First-principles data

We ran SOGGA on the (100) surface of Y3Pt (Pnma) (10.5 Å film) (remark: doubtful: it includes the strain energy of another functional's geometry) and found that its surface energy σ is 1.24 J m⁻².
We ran r2SCAN on the (100) face of Mn-Fe-Ni compound MnFe2Ni (I4/mmm) (3.5 Å thick film) (remark: doubtful: it includes the strain energy of another functional's geometry) and found that its surface energy σ is 1.67 J m⁻².
When the (10-11) surface of Ir2Cu3 (R-3m) (6.9 Å film) is calculated with PBEsol, the surface energy σ is 2.47 J m⁻².
We ran PET-OMat-S (machine-learned potential) on the (110) face of Ca-Mg-Ag compound Ca3Mg2Ag (P4/mmm) (7.9 Å thick film) and found that its surface energy σ is 0.50 J m⁻².